Calculated properties

| Crystal | Symmetry | System | Functional | Remark | Result |
|---|---|---|---|---|---|
| fluorinated (001) surface of monoclinic HfO₂ with a bridging F coverage of 7.6 nm⁻² | - | surface Hf atom (bonded to 4 O and 2 F, and to F of the adsorbate; 1.0 Å below the adsorbate-free surface's top heavy atom) beside intact adsorbed ClF3, adsorbed at a surface density of 0.95 × 10¹⁴ per cm² | r2SCAN+rVV10 | one of several forms of this termination; the surface is metastable, as it has a lower form; at best metastable, as a reacted form is lower | Hf-O bond length (min) 1.94 Å; distance from Hf to its farthest bonded O neighbor 2.23 Å; Hf-F bond length (min) 2.09 Å; distance from Hf to its farthest bonded F neighbor 2.15 Å; surface–adsorbate Hf–F bond length 2.24 Å |
| diamond cubic Si | Fd-3m | fluorine–carbon complex (Fᵢ–C_Si), spin magnetic moments of 0 and 1 μB in charge states +1 and 0, respectively | HISS | one charge is never the lowest (negative U); from an extrapolated curve; such barriers missed their lab check, and real ones can be far lower | ΔEb for electron capture, q = +1 (classical, from potential energy curves along the configuration coordinate) 0.00 eV |
| C | Fd-3m | Al on C's site next to B on C's site, charge +1, nearly C3v symmetry | RPBE at r2SCAN's lattice | - | mean B–C distance (defect B to 3 C neighbours) 1.522 Å |
| Al(N(CH3)2)3 adsorbed on Al/Ni-terminated NiAl(110) precovered with 4.3 N(CH3)2 per nm² | - | in-plane cell area 1.64 nm² | rev-vdW-DF2 | this method missed its lab check on clean surfaces; the search may have missed a lower arrangement of the layer | chemisorption or physisorption energy (negative if bound) -0.63 eV |
| (001)-oriented polar orthorhombic Hf₀.₅Zr₀.₅O₂ film (space group Pca2_1) between two short-circuited RuAl(110) electrodes | - | 8 cation layers, ordered alloy, CsCl-structure RuAl lattice-matched to the film, abrupt monodomain, P measured from cubic fluorite, top interface with an extra 1/2 O per outermost cation, polarization directed away from the top interface | LDA on r2SCAN+rVV10 geometries | not checked against measurements | out-of-plane electric field in the film (negative when opposite to the polarization) 0.2 MV/cm |
| α-In₂Se₃-type single layer of AlInSe₂Te whose five atomic planes run Se, Al, Te, In, Se from the bottom up | - | the polar form is the one with its fourfold metal below, in a form with sixfold metals and the middle anion off-centre, on the polar form's lattice | DFT (LDA) | not checked against measurements; rough, as the gap is nearly or fully closed; the gap closes away from the polar form, so it's sensitive to the k-mesh; the polar form is unstable | energy relative to the polar phase -150.07 meV per 5-atom cell |
| reduced-density amorphous InGaZnO₄ (ρ = 5.24 g cm⁻³) | - | O atom (neighbours Zn at 2.03 Å (which has 4 O), Ga at 2.13 Å (5 O), In at 2.23 Å (6 O), In at 2.29 Å (6 O)), pristine structure from quench run 5, 1 eV line broadening, absolute energy scale set by the measured peak of ZnO | r2SCAN with half a core hole | not checked against measurements; a learned potential made the glass | O K-edge XANES peak height (absolute cross section, peak 1 of 3) 1.22 Mb; maximum cross-section σ_max of O K-edge absorption peak 2 of 3 1.03 Mb; O K-edge XANES peak cross-section (peak 3 of 3) 0.97 Mb |
| amorphous indium gallium zinc oxide with an atomic ratio of In:Ga:Zn = 1:1:2 | - | Zn atom (bonded to 4 O at 1.90 to 2.07 Å), defect-free quenched configuration #8 | LAK on r2SCAN geometries | such values missed their lab check; a learned potential made the glass | ⁶⁷Zn quadrupolar coupling constant C_Q 24.0 MHz |